First-principles data

ScZr4TiSn4 in P4/m; PET-OMat-S (machine-learned potential); bulk modulus K: 99 GPa